Crystal & Symmetry & Case & Theory & Formation energy from the elements [eV/atom] & experiment \\
\hline
hexagonal BaPt$_{3}$Ga$_{2}$ & P6/mmm & - & DFT (LDA) & -0.85 & - \\
cubic Pd$_{2}$AuBi & Fm$\bar{3}$m & - & r2SCAN+rVV10 & -0.20 & - \\
ferroelectric LiNbO3 & R3c & - & r2SCAN+rVV10 & -2.83 & formation enthalpy = -1338 kJ/mol \\
trigonal AgSb$_{4}$Se$_{7}$ & P$\bar{3}$m1 & - & r2SCAN+rVV10 & -0.25 & - \\
LiVOF4 & P-1 & - & DFT-r2SCAN & -2.94 & - \\
orthorhombic AgGe$_{2}$Te$_{3}$ & Immm & - & r2SCAN+rVV10 & -0.04 & - \\
tetragonal SrCd$_{11}$Zn$_{4}$Se$_{16}$ & I$\bar{4}$2m & - & r2SCAN+rVV10 & -0.81 & - \\
AlAsO3 & Pnma & - & DFT-r2SCAN & -2.05 & - \\
monoclinic Ta$_{3}$Te$_{4}$S$_{2}$ & C2/m & - & r2SCAN+rVV10 & -0.68 & - \\
tetragonal BaAg$_{2}$Hg$_{2}$O$_{4}$ & P4/nbm & - & DFT-r2SCAN & -0.95 & - \\
orthorhombic GdNi$_{2}$Hg & Pmma & - & DFT-r2SCAN & -0.38 & - \\
tetragonal Nb$_{16}$O & P4/mmm & nonmagnetic calculation & DFT-r2SCAN & -0.24 & - \\
rhombohedral cadmium aluminum oxide & R$\bar{3}$ & - & DFT-r2SCAN & -2.72 & CdAl2O4 (phase not stated): formation enthalpy = -1919 kJ/mol, or -2.8413 eV/atom (298 K) \\
tetragonal CuCd$_{2}$InSe$_{4}$ & I$\bar{4}$2m & - & r2SCAN+rVV10 & -0.62 & - \\
orthorhombic CaO$_{3}$ & Aea2 & - & DFT-r2SCAN & -1.54 & - \\
D03 TaW$_{3}$ & - & - & DFT-r2SCAN & -0.09 & - \\
triclinic KSn(SO$_{4}$)F & P$\bar{1}$ & - & PBE0 & -1.84 & - \\
monoclinic AgIrTe$_{4}$ & P2/m & - & r2SCAN+rVV10 & -0.18 & - \\
trigonal MgHgSeS & P3m1 & - & r2SCAN+rVV10 & -0.88 & - \\
Lu8CuGe3O20 & P1 & - & DFT-r2SCAN & -2.94 & - \\
Mg3In2Cl8 & C2/m & - & r2SCAN+rVV10 & -1.82 & - \\
Be2PbSnP4 & I-4 & - & r2SCANh & -0.21 & - \\
tetragonal CrNi$_{12}$Zn$_{3}$ & P4/mmm & - & DFT-r2SCAN & -0.08 & - \\
orthorhombic NaFe$_{3}$O$_{5}$ & Pnnm & - & r2SCAN+U & -1.73 & - \\